Calculated properties

LuTlSSe (space group R3m)
functional: DFT (PBE)
average distance from each atom to its closest neighbor: 2.875 Å

VCoO2F2 (space group Ama2, orthorhombic)
functional: PBE+U
volume per atom: 11.4 Å³ per atom